First-principles data

With PBE, we obtain for an Ag₂Cu₂Al(11-20) slab in R3m, rhombohedral (slab thickness = 4.2 Å) (remark: doubtful) a N(E) within ~0.2 eV of EF of 0.421 states/eV per atom.
With PBE+D3, we obtain for a Si₂CGe(110) slab in Pmc2₁, orthorhombic (slab thickness = 12.0 Å) an electron affinity (EA) of 4.05 eV.
With PBE, we obtain for the (11-20) surface of CuPt-ordered InAlP2 in R3m (8.0 Å film) (remark: doubtful: it includes the strain energy of another functional's geometry) an E_surf of 0.68 J m-2.
Calculations on GaAlAsSb in R3m, rhombohedral (with +0.8% equibiaxial strain parallel to (0001) in the ordered crystal's frame) with PBE yield an a of 4.255 Å and a cell parameter along the c axis of 20.64 Å.